[SCAN] W2RuAg [P4/mmm]: N(E) within ~0.2 eV of EF = 0.518 states/eV per atom, Fermi velocity averaged over the Fermi surface = 5.154 10⁵ m/s
[DFT (LDA)] Y₃Pd₂Hg₄ [C2/m, no. 12]: N(E) within ~0.2 eV of EF = 0.509 states/eV per atom
[DFT (r2SCAN)] Ir₂Ni₂Ge₃Si [Pm, no. 6]: N(E) within ~0.2 eV of EF = 0.233 states/eV per atom
[DFT (PBEsol)] NiGe₃S₂Te₂ [R3̄m, no. 166]: N(E) within ~0.2 eV of EF = 0.500 states/eV per atom
[hybrid DFT (HSE06)] BaMn₂Pb₂ [I4/mmm, no. 139], using the BaMn₂Sn₂ cell parameters: N(E) within ~0.2 eV of EF = 0.131 states/eV per atom, largest local magnetic moment (spin contribution) = 4.307 μ_B
[PBEsol+SOC] Hf₂FeCd [P4/mmm, no. 123]: N(E) within ~0.2 eV of EF = 1.016 states/eV per atom
[DFT (r2SCAN)] La₂Ru₂PbSi [P4mm, no. 99]: N(E) within ~0.2 eV of EF = 0.849 states/eV per atom
[SOGGA] Fe₅Co₂Ni [Cmm2, no. 35], uniaxially strained by +2% along [100]: N(E) within ~0.2 eV of EF = 1.143 states/eV per atom, spin polarization P close to the Fermi level = -35.20 %, largest local magnetic moment (spin contribution) = 2.409 μ_B